Computed values

[PBEsol] CoMnO6Ti2 in R3, #146: cell volume per atom = 10.0 A^3/atom
[PBE] GeRh4Si6V4 in I4/mmm, #139: net magnetic moment μ = 0.00 Bohr magnetons per atom
[r2SCAN+D3(BJ)] CdOTe5Zn5 in P3m1, #156: ΔEf = -0.50 eV per atom
[MACE-MPA-0 (machine-learned potential)] Ti2SiGeN4O2 in P1, +1% biaxial strain in the (001) plane: cell volume per atom = 15.3 A^3/atom